Calculated properties

Calculations on an extra Fe atom in amorphous Si3N4 (charge 0, mean over cells' lowest sites) with HSE06 on r2SCAN geometries (remark: not checked against measurements; a learned potential made the glass; the guest binds to a flaw of the glass in some cells; charge or spin leaves the guest in some cells; an electronic state is unsure; this method may prefer other sites) yield a solution energy relative to a free iron atom of -2.49 eV.
Calculations on gaseous HfO (name: hafnium monoxide) with binary-encounter-Bethe (BEB) theory on G0W0 levels//ωB97X-D3(BJ) (remark: not checked against measurements) yield a total electron-impact ionization cross section at the peak of 7.23 Å² and an electron energy at the ionization cross section maximum of 62 eV.
Calculations on an O atom (bonded to 1 Ga and 3 Zn at 1.87 to 2.10 Å) in amorphous In-Ga-Zn-O (In:Ga:Zn = 2:1:3) (no defects, quench #3) with r2SCAN with semicore states (remark: such values missed their lab check; a learned potential made the glass) yield a ¹⁷O NMR quadrupolar coupling parameter C_Q of -2.71 MHz.
Calculations on an O atom (bonded to 2 In and 1 Ga; 2.41 Å from the defect) at an O vacancy (charge +2; the missing O was bonded to 3 In; nearest metals In at 2.5 Å, In at 2.6 Å, In at 2.9 Å, Ga at 3.1 Å and In at 3.2 Å) in amorphous In-Ga oxide (In:Ga = 3:1) with r2SCAN meta-GGA (remark: such values missed their lab check; a learned potential made the glass; includes a lasting rearrangement of the glass) yield a ¹⁷O NMR quadrupolar coupling parameter C_Q of 5.01 MHz and an asymmetry η_Q of the quadrupole coupling tensor of 0.37.
Calculations on a single Mg adatom on Cu(111) with RPBE (remark: the same calculation in r2SCAN+rVV10 missed its lab check on metal adatoms) yield an adatom adsorption energy, E_ads = E(slab+atom) − E(slab) − E(atom) of -1.348 eV.
Calculations on an O atom (bonded to C, and to Ga of the surface) of intact adsorbed HCOOH on In0.5Ga0.5As(110) (clean surface) (adsorbed at an areal density of 0.69/nm²) with r2SCAN on r2SCAN+rVV10 geometries (remark: the alloy is an ordered stand-in) yield a ground-state q_Bader(O) of -1.24 e.
With rev-vdW-DF2, we obtain for the reaction SiCH3* → CH3* + Si* on Si-terminated TaSi2(10-12) precovered with 11.8 Si per nm² (1.53 nm² cell) (remark: the barrier may be too high, as the path starts above the reactants' lowest state) a d(C–Si) at the transition state for the bond being cleaved of 2.25 Å, a transition-state imaginary-mode wavenumber with immobile slab atoms, sign dropped of 268 cm⁻¹, a net charge on the adsorbate at the saddle point (Bader partitioning) of -0.16 e and a ZPVE correction to the forward barrier height of -0.07 eV.
With PBEsol at r2SCAN's lattice, we obtain for a V_P-N_P pair in zinc-blende gallium monophosphide [#216] (charge +3, Cs symmetry, local vibrational mode: the 3rd highest of 3) a harmonic wavenumber for a supercell of 64 lattice sites with single-k-point sampling of 408 cm⁻¹.